Within r2SCAN meta-GGA, Al5Ni (P2/m) is found to have a density of states within about 0.2 eV of the Fermi level of 0.354 states/eV per atom.